First-principles data

compound; symmetry; case; theory; remark; result
bixbyite scandium oxide; -; N_{O}–H_{i} pair, most stable geometry for each charge state; HSE06; "the pair may not be bound; the supercell may bias an open shell's anisotropy; not checked against measurements"; "(dE_f/dε_∥)_min over orientations, (001) biaxial strain, tension positive, q = +3, EF = E_VBM -213 meV/%; (dE_f/dε_∥)_max over orientations, (001) biaxial strain, tension positive, q = +3, EF = E_VBM -26 meV/%; strain derivative of the defect formation energy for uniaxial stress along [110] (tensile strain positive), charge state +3, EF at the VBM, minimum over defect orientations -100 meV/%; max ∂E_form/∂ε for [110] uniaxial stress, tension positive, maximum taken over orientations, charge state q = +3, εF = VBM 19 meV/%"
hafnon (hafnium silicate); -; F_{O}–Si_{Hf} pair, most stable geometry for each charge state; DD-r²SCAN; "the supercell may bias an open shell's anisotropy; not checked against measurements"; "biaxial strain coefficient of the formation energy, (001) plane, tensile strain positive, charge state q = 0 -6 meV/%; strain derivative of the defect formation energy for uniaxial stress along [100] (tensile strain positive), charge state 0, minimum over defect orientations -40 meV/%; dE_f/dε for uniaxial stress ∥ [100] (ε > 0 in tension, q = 0, max. over orientations) 35 meV/%"
ordered Hf0.5Zr0.5O2; Pc, no. 7; Y_{Zr}–Vac_{O} pair, ordered phase of the alloy, minimum-energy defect configuration at each q; r2SCAN; "the supercell may bias an open shell's anisotropy; not checked against measurements"; "biaxial strain coefficient of the formation energy, (001) plane, tensile strain positive, charge state q = 0 -39 meV/%; dE_f/dε (uniaxial stress ∥ [100], tensile ε > 0, q = 0) -7 meV/%"
monoclinic gallium oxide; -; Hf_{Ga}–O_{i} pair, most stable geometry for each charge state; r2SCAN; "the pair may not be bound; the supercell may bias an open shell's anisotropy; not checked against measurements"; "strain derivative of the defect formation energy, dE_f/dε, for biaxial tension in the (001) plane, q = +2, EF at the VBM -236 meV/%; dE^f/dε under [100] uniaxial tension, charge state +2, EF = EV -15 meV/%"
low quartz (silica); -; C_{O}–Cu_{i} pair, most stable geometry for each charge state; HSEsol; "the supercell may bias an open shell's anisotropy; not checked against measurements"; "biaxial strain coefficient of the formation energy, (001) plane, tensile strain positive, charge state q = 0 -104 meV/%; strain derivative of the defect formation energy for uniaxial stress along [100] (tensile strain positive), charge state 0, minimum over defect orientations -64 meV/%; dE_f/dε for uniaxial stress ∥ [100] (ε > 0 in tension, q = 0, max. over orientations) -37 meV/%"
orthorhombic Si2N2O (disilicon dinitride oxide); Cmc21, no. 36; Vac_{Si} center, most stable geometry for each charge state; DD-r²SCAN; "a doubtful state; the supercell may bias an open shell's anisotropy; not checked against measurements"; "strain derivative of the defect formation energy, dE_f/dε, for biaxial tension in the (001) plane, q = +1, EF at the VBM 384 meV/%; dE^f/dε under [100] uniaxial tension, charge state +1, EF = EV 36 meV/%"
α-alumina; R-3c, no. 167; La_{Al}–Y_{Al} pair, most stable geometry for each charge state; DD-r²SCAN; "the supercell may bias an open shell's anisotropy; not checked against measurements"; "strain derivative of the defect formation energy, dE_f/dε, for biaxial tension in the (001) plane, q = +2, EF at the VBM -894 meV/%; strain derivative of the defect formation energy for uniaxial stress along [100] (tensile strain positive), charge state +2, EF at the VBM, minimum over defect orientations -355 meV/%; max ∂E_form/∂ε for [100] uniaxial stress, tension positive, maximum taken over orientations, charge state q = +2, εF = VBM -261 meV/%"
monoclinic hafnium oxide; -; C_{O}–La_{Hf} pair, most stable geometry for each charge state; HSE06; "the supercell may bias an open shell's anisotropy; not checked against measurements"; "biaxial strain coefficient of the formation energy, (001) plane, tensile strain positive, charge state q = 0 -236 meV/%; dE_f/dε (uniaxial stress ∥ [100], tensile ε > 0, q = 0) -69 meV/%"